First-principles data

indium gallium aluminum nitride (In3GaAl2N6) (space group P3m1) / PET-MAD-S 1.6+D3(BJ) (machine-learned potential) / volume 13.0 Å³/atom
ordered In0.5Ga0.5Se (space group P-3m1) / PBE+D3(BJ) / volume 26.9 Å³/atom